Calculated properties

crystal, symmetry, system, theory, remark, result, expt.
tetragonal ordered InP0.8Sb0.2, I-4m2, "uniaxial strain ∥ [001]: +1.5%, transverse dimensions constant", PBE0, -, calculated smallest direct gap 1.171 eV, -
USeAs, P4/nmm, -, PET-OMat-S (machine-learned potential), without LO-TO splitting, highest zone-center phonon 189 cm-1, -
hexagonal Co3Nb4, P6/mmm, -, PET-OMat-S (machine-learned potential), -, elastic constant C44 58.51 GPa; Poisson's ratio (Hill average) 0.300; longitudinal speed of sound in a polycrystal 5.862 km/s; transverse speed of sound in a polycrystal 3.132 km/s; elastic Debye temperature 424.5 K, -
Fe3Ge, Fm-3m, "+1.5% uniaxial strain along [111], other dimensions held", PBEsol, -, calculated band gap 0.0 eV, -
BaHfS3, R-3, -, revTPSS, doubtful, hole mass (harmonic mean over directions) 0.735 m_e, -
trigonal O6Se2Zr, P-3m1, -, r2SCAN+D3(BJ), -, calculated smallest direct gap 4.555 eV, -
hexagonal OTeZr, P63mc, -, rev-vdW-DF2, -, volume 20 Å³/atom, -
Li3NbS2Se2, Cc, -, r2SCAN, doubtful: a label or description may not fit the structure that was computed, energy relative to the Cmm2 order 0.983 meV/atom, -
monoclinic FeI4Li, P2/m, magnetic moments reversed on every other (001) plane, vdW-DF-cx, doubtful: a label or description may not fit the structure that was computed, magnetic moment 0.0 μB/atom, -
ScAgGa, P-62m, -, PET-OMat-S (machine-learned potential), -, elastic constant C44 53.13 GPa; Poisson's ratio (Hill average) 0.293; longitudinal speed of sound in a polycrystal 4.542 km/s; transverse speed of sound in a polycrystal 2.456 km/s; elastic Debye temperature 307.3 K, -
rhombohedral ordered In0.5Ga0.5As, R-3m, "+1.5% biaxial strain parallel to (11-20), zero out-of-plane strain", HSE06, -, calculated band gap 0.0 eV, "In0.5Ga0.5As (alloy, F-43m): band gap = 0.72 eV (polycrystal, 300 K, direct, n = 5e16 to 2.5e18 cm-3, photoconductivity)"
monoclinic C8H10N2, P21/c, -, rVV10, -, hole mass (harmonic mean over directions) 1.664 m_e, -
tetragonal Mg6O2RuS6, I4/mmm, -, r2SCAN, -, formation energy -1.5 eV/atom, -
CoCu3Al6, P3m1, -1.5% uniaxial strain along [1-100], r2SCAN, -, volume 14 Å³/atom, -
monoclinic Al5Co2Cu2Ni, Cm, same cell size and shape as Ru2NiCu2Al5, vdW-DF, -, density of states within about 0.2 eV of the Fermi level 0.499 states/eV per atom, -
trigonal Mo3S7TaTe, P3m1, -, r2SCAN+D3(BJ), -, lattice constant a 3.252 Å; lattice constant c 24.88 Å; density 5.982 g/cm³; mean distance to the nearest neighbour 2.446 Å; shortest distance from Mo to its first shell of neighbours 2.391 Å; longest distance from Mo to its first shell of neighbours 2.421 Å, -
trigonal GeSc2Te, P3m1, -, PBEsol, -, density of states within about 0.2 eV of the Fermi level 0.515 states/eV per atom, -
monoclinic Au2SeTe2, C2/m, -, LDA, "doubtful: the cells may differ in a second way, such as a distortion that only some of them made, so their differences needn't come from the stated change", density of states within about 0.2 eV of the Fermi level 0.501 states/eV per atom, -
Mn5SeTe4, I-4m2, -, PBEsol, not the ground state, density of states within about 0.2 eV of the Fermi level 0.578 states/eV per atom; spin polarisation near the Fermi level -54.67 %; shear modulus (Hill average) 10.10 GPa; Young's modulus (Hill average) 27.63 GPa; elastic constant C11 51.08 GPa; elastic constant C12 22.68 GPa, -
orthorhombic Na2Se3Si, Cmc21, "biaxial ε_∥ = +0.5%, (001) plane", TASK, -, calculated smallest direct gap 3.790 eV, -
double perovskite CrO6Sr2Ta, -, ferromagnetic configuration, LAK, doubtful: it includes the strain energy of another functional's geometry, formation energy -3.2 eV/atom, -
LiTaTe2, P63/mmc, -, optB88-vdW, -, bulk modulus 56 GPa, -
tetragonal ordered Hf0.25Zr0.75PtPd2, I4/mmm, -, r2SCAN, -, volume 16 Å³/atom, -
hexagonal Ga2La, P6/mmm, -1% strain applied along the [1-100] axis, SG4, -, "density of states within about 0.2 eV of the Fermi level 0.559 states/eV per atom; mean Fermi velocity 4.576 10⁵ m/s; energy relative to the unstrained cell 1.201 meV/atom; uniaxial stress, positive in tension -1.560 GPa", -